Calculations on a neutral W vacancy (site 2 of 3) in TaW3S7Se (P3m1) (36-atom cell, from the pure elements) with SevenNet-0 (machine-learned potential) (remark: doubtful: it includes the strain energy of another functional's geometry) yield an E_f of 4.57 eV.
Calculations on a C_i^0 center in orthorhombic Sn2Si4C3Ge3 (Pmm2, #25) (supercell size: 24 atoms, reference: pure elements) with GGA-PBE (remark: doubtful: it includes the strain energy of another functional's geometry) yield an E_f of 1.81 eV.
Calculations on a neutral Ge vacancy (site 1 of 2) in Ge3N4 (P31c) (28-atom cell, Ge-rich) with GGA-PBE (remark: doubtful: it includes the strain energy of another functional's geometry) yield an E_f of 8.97 eV.
Calculations on a Ta_Ag^0 center in cubic Ta3Ag (Pm-3n, #223) (supercell size: 32 atoms, chemical potential limit: Ag-rich) with GGA-PBEsol yield an E_f of -1.86 eV.
With PET-OMat-S (machine-learned potential), we obtain for a V_Si^0 center in cubic Ni3RuSi8 (Pm-3m, #221) (supercell size: 24 atoms, reference: pure elements) an E_f of 1.60 eV.
Calculations on a Ba_i^0 center in rhombohedral BaSrTi2O6 (R3m, #160) (supercell size: 30 atoms, reference: pure elements) with GGA-PBEsol (remark: doubtful: it includes the strain energy of another functional's geometry) yield an E_f of 4.98 eV.
Calculations on a H_i^0 center in tetragonal RhNiAs (P4/nmm, #129) (supercell size: 24 atoms, reference: pure elements) with r²SCAN (remark: doubtful: it includes the strain energy of another functional's geometry) yield an E_f of 1.43 eV.
Calculations on a V_W^0 center in cubic Laves phase HfW2 (supercell size: 24 atoms, chemical potential limit: W-rich) with r²SCAN+rVV10 (remark: doubtful: it includes the strain energy of another functional's geometry) yield an E_f of 4.43 eV.
Calculations on a He_i^0 center in orthorhombic Nb2WMoSe8 (Pmm2, #25) (supercell size: 24 atoms, reference: pure elements) with r²SCAN+rVV10 (remark: doubtful: it includes the strain energy of another functional's geometry) yield an E_f of 0.58 eV.
With GGA-PBEsol, we obtain for a V_Se^0 center in a sheet of GeSSe (supercell size: 36 atoms, reference: pure elements) (remark: doubtful: it includes the strain energy of another functional's geometry) an E_f of -0.03 eV.
Calculations on a V_In^0 center (next to 1 As and 3 P) in rhombohedral In2PAs (R3m, #160) (supercell size: 28 atoms, reference: pure elements) with GGA-PBE yield an E_f of 3.98 eV.
With r²SCAN, we obtain for a V_H^0 center in epsilon-HfH2 (I4/mmm, #139) (supercell size: 48 atoms, chemical potential limit: H-rich) an E_f of 0.62 eV.
Calculations on a Cd_Zn^0 center in tetragonal CdZnS2 (P-4m2, #115) (supercell size: 32 atoms, reference: pure elements) with PBE+D3 (remark: doubtful: it includes the strain energy of another functional's geometry) yield an E_f of 0.41 eV.
With PET-OMAD-S (machine-learned potential), we obtain for a neutral Ti vacancy in TiTaCN (R3m) (28-atom cell, from the pure elements) an E_f of 4.47 eV.
Calculations on a V_Zn^0 center (site 1 of 3) in trigonal Mg2CdZn3Se6 (P3m1, #156) (supercell size: 36 atoms, reference: pure elements) with GGA-PBEsol yield an E_f of 3.51 eV.
Calculations on a Hf_Cu^0 center in MoSi2-type Hf2Cu (I4/mmm, #139) (in-plane strain: -0.8% biaxial, plane: (001), cell size: 27 atoms, μ_Cu at the Cu-rich limit) with r²SCAN yield an E_f of 2.99 eV.
With PBE+D3(BJ), we obtain for an In_i^0 center in cubic InN (F-43m, #216) (supercell size: 32 atoms, chemical potential limit: In-rich) (remark: doubtful: it includes the strain energy of another functional's geometry) an E_f of 6.89 eV.
Calculations on a Ge_Si^0 center (site 4 of 4) in triclinic GeSi2 (P-1, #2) (supercell size: 24 atoms, chemical potential limit: Ge-rich) with TPSS (remark: doubtful: it includes the strain energy of another functional's geometry) yield an E_f of 0.07 eV.
Calculations on a V_O^0 center (next to 2 Ti) in monoclinic Pb2ZrTiO6 (Pm, #6) (supercell size: 30 atoms, reference: pure elements) with AM05 yield an E_f of 4.58 eV.
Calculations on a V_N^0 center (next to 1 Hf, 2 Ti and 3 Zr) in monoclinic HfZr2TiN4 (P2/m, #10) (supercell size: 32 atoms, reference: pure elements) with r²SCAN yield an E_f of 3.21 eV.
Calculations on an In_Al^0 center (site 1 of 2) in tetragonal InAl3P4 (I-42m, #121) (supercell size: 32 atoms, reference: pure elements) with RPBE (remark: doubtful: it includes the strain energy of another functional's geometry) yield an E_f of 1.18 eV.
With r²SCAN, we obtain for a S_Se^0 center (site 3 of 4) in monoclinic Ge4SSe7 (C2, #5) (supercell size: 36 atoms, reference: pure elements) an E_f of -0.14 eV.
With rVV10, we obtain for a V_W^0 center in trigonal NbWS3Te (P3m1, #156) (biaxially strained by +0.8% in the (0001) plane (ordered-cell indices), supercell of 24 atoms, chemical potentials of the pure elements) (remark: doubtful: it includes the strain energy of another functional's geometry) an E_f of 2.30 eV.
With LDA, we obtain for a H_i^0 center in trigonal Se (P3_121, #152) (supercell size: 27 atoms, reference: pure elements) (remark: doubtful: it includes the strain energy of another functional's geometry) an E_f of 0.33 eV.